DFT results

Formula, Symmetry, Method, Result
NaAcTiO4, P4/nmm, r2SCAN shifted to the HSE06 gap, refractive index at 589 nm (across c) 2.02; refractive index at 589 nm (along c) 2.05
Na2BaSi4, Ima2, r2SCAN shifted to the HSE06 gap, refractive index at 589 nm (along a) 4.30; refractive index at 589 nm (along b) 4.17; refractive index at 589 nm (along c) 4.29